Simulation summary

| Compound | Space group | Theory | Volume [Å³/atom] |
|---|---|---|---|
| trigonal BiBr$_{6}$CsSn | P312, No. 149 | PET-OMat-S (machine-learned potential) | 45.9 |
| tetragonal Ag$_{2}$Fe$_{6}$PdPt | P4mm, No. 99 | HSE | 14.5 |